Computed values

We ran r2SCAN on tetragonal ordered Zr2Si0.5Ge0.5 (space group P4/mbm, #127) (superlattice period 2 + 2) and found that its density is 6.533 g cm⁻³, its average nearest-neighbor distance ⟨dNN⟩ is 2.773 Å, its unit-cell parameter a is 6.654 Å, its c is 10.69 Å, its average distance d_avg from Si to the 10 nearest atoms is 2.797 Å and its average distance d_avg from Ge to the 10 nearest atoms is 2.824 Å.